Calculated properties

According to PBEsol, the (100) surface of tetragonal MnCd4S4Se (space group I-4, No. 82) (t_film = 4.6 Å) has a surface energy per unit area of 0.6 J/m².